DFT results

* Ga₃Al₄N₇ in C2/m, neutral V(Ga) defect (site 2 of 2), supercell of 42 atoms: DFT-LDA (remark: doubtful: the moment doesn't fit the electron count, so bands are partly filled on this k-mesh) total magnetic moment per cell 1.494 μ_B, highest spin moment of any atom 0.136 μ_B
* Ru2Co in P-3m1, Pd substituting for Ru, 1 in 18: r²SCAN (remark: doubtful) total magnetic moment per cell 20.79 μ_B
* CaSeO₃ in P2₁/c, Sb(Se) defect, site fraction 1/8: r²SCAN total magnetic moment per cell 1 μ_B, highest spin moment of any atom 0.168 μ_B
* Li₄OsH₆ in R-3c, Ir(Os) defect, site fraction 1/4: r²SCAN (remark: doubtful) total magnetic moment per cell 0.407 μ_B, highest spin moment of any atom 0.068 μ_B
* ordered In₀.₅Ga₀.₅S₀.₅Te₀.₅ in Pm, neutral V(In) defect (next to 1 In and 3 Te), supercell of 32 atoms: DFT-LDA (remark: doubtful: the moment doesn't fit the electron count, so bands are partly filled on this k-mesh) total magnetic moment per cell 0.828 μ_B, highest spin moment of any atom 0.225 μ_B
* AcTlI, neutral Tl(I) defect in a sheet, supercell of 24 atoms: BEEF-vdW total magnetic moment per cell 2 μ_B
* K₂Cu₃Ge₅O₁₄ in P-1, Pb(Ge) defect (site 3 of 3), site fraction 1/5: r²SCAN+rVV10 total magnetic moment per cell 3 μ_B, highest spin moment of any atom 0.687 μ_B
* MgVO2 in I41/amd, Na substituting for Mg, 1 in 8: LAK (remark: doubtful) total magnetic moment per cell 0.495 μ_B, highest spin moment of any atom 2.492 μ_B
* cubic perovskite SrSiO₃, Ir(Si) defect, 12.5% Ir-doped: DD-r²SCANH total magnetic moment per cell 1 μ_B
* BaCo₂P₂O₈ in R-3, neutral V(O) defect (4-fold site), supercell of 52 atoms: r²SCAN+rVV10 total magnetic moment per cell 24 μ_B, highest spin moment of any atom 2.656 μ_B
* Ca₃ScCoO₆ in R-3c, Ni(Co) defect, site fraction 1/4: DFT-LDA total magnetic moment per cell 1 μ_B, highest spin moment of any atom 0.696 μ_B
* WZ InAs, Bi(In) defect, site fraction 1/18: r²SCAN (remark: doubtful) total magnetic moment per cell 0.230 μ_B, highest spin moment of any atom 0.025 μ_B
* Ga₃BN₃P in P3m1, neutral B(P) defect, supercell of 32 atoms: GGA-PBEsol (remark: doubtful: the moment doesn't fit the electron count, so bands are partly filled on this k-mesh) total magnetic moment per cell 0.623 μ_B, highest spin moment of any atom 0.114 μ_B
* Mg₃MoO₆ in R3, neutral V(Mo) defect, supercell of 70 atoms: DFT-LDA total magnetic moment per cell 6 μ_B, highest spin moment of any atom 0.871 μ_B
* CuAu-ordered CuInS₂, Ir(In) defect, site fraction 1/8: r²SCAN+rVV10 total magnetic moment per cell 2 μ_B, highest spin moment of any atom 0.960 μ_B
* Ba₃Mg₂Cu₂Sb₄ in P-3m1, neutral V(Ba) defect (9-fold site), supercell of 44 atoms: PBEsol+U (remark: doubtful) total magnetic moment per cell 0.443 μ_B, highest spin moment of any atom 0.017 μ_B
* CdInPS in R3m, Au(Cd) defect, site fraction 1/7: revTPSS (remark: doubtful) total magnetic moment per cell 0.002 μ_B, highest spin moment of any atom 0.000 μ_B
* MgAg₂MnO₄ in P2/m, neutral V(Mn) defect, supercell of 32 atoms: GGA-PBEsol total magnetic moment per cell 4.999 μ_B, highest spin moment of any atom 2.571 μ_B
* Fe8Zn in I4/mmm, neutral B interstitial, 27-atom cell: GGA-PBEsol (remark: doubtful) total magnetic moment per cell 49.93 μ_B
* As₂Se₅ in Fdd2, I(Se) defect (next to 1 As and 1 Se), site fraction 1/20: DFT-LDA (remark: doubtful) total magnetic moment per cell 0.500 μ_B, highest spin moment of any atom 0.223 μ_B
* GaAlO₃ in Cm, Pb(Ga) defect (site 2 of 3), site fraction 1/9: r²SCAN+rVV10 total magnetic moment per cell 1 μ_B, highest spin moment of any atom 0.212 μ_B
* CsCuS in Cmcm, neutral V(Cs) defect, supercell of 36 atoms: TM total magnetic moment per cell 1 μ_B, highest spin moment of any atom 0.073 μ_B
* HgZn2S2Te in P3m1, neutral S-on-Hg antisite, 24-atom cell: EV93 (remark: doubtful: the moment doesn't fit the electron count, so bands are partly filled on this k-mesh) total magnetic moment per cell 0.664 μ_B, highest spin moment of any atom 0.209 μ_B
* FrAsSe₃ in P2₁, neutral V(Fr) defect, supercell of 30 atoms: HLE17 total magnetic moment per cell 0.985 μ_B, highest spin moment of any atom 0.092 μ_B
* Cs₂InCl₅ in I4mm, Cd(In) defect, site fraction 1/4: GGA-PBEsol total magnetic moment per cell 0.999 μ_B, highest spin moment of any atom 0.145 μ_B
* Ca2LaFeO6 in R-3, neutral La-on-Ca antisite, 40-atom cell: DFT-LDA (remark: not the ground state) total magnetic moment per cell 11 μ_B, highest spin moment of any atom 2.120 μ_B
* Ta₂VO₆ in P4₂/mnm, Sc(V) defect, site fraction 1/4: r²SCAN (remark: not the ground state; doubtful: the moment doesn't fit the electron count, so bands are partly filled on this k-mesh) total magnetic moment per cell 8.703 μ_B, highest spin moment of any atom 2.225 μ_B
* double perovskite Sr₂InSbO₆, neutral V(In) defect, supercell of 40 atoms: GGA-PBEsol total magnetic moment per cell 3 μ_B, highest spin moment of any atom 0.267 μ_B
* Na₄NiTeO₆ in P-1, neutral V(Na) defect (site 5 of 5), supercell of 48 atoms: r²SCAN total magnetic moment per cell 7 μ_B, highest spin moment of any atom 1.666 μ_B
* delafossite CuGaO2 in R-3m, Mo substituting for Ga, 25% Mo: GGA-PBEsol total magnetic moment per cell 3 μ_B
* WPt₉Cu₂ in P4/mmm, Ni(Cu) defect, site fraction 1/8: GGA-PBEsol (remark: doubtful: two programs disagree under PBEsol) total magnetic moment per cell 1.287 μ_B, highest spin moment of any atom 0.631 μ_B
* stannite Cu2ZnSiTe4 in I-42m, Sn substituting for Zn, 1 in 4: r²SCAN (remark: doubtful) total magnetic moment per cell 0.222 μ_B, highest spin moment of any atom 0.030 μ_B